NaSrIrH6 (space group P3m1); PBEsol; mean atomic volume: 11 Å³ per atom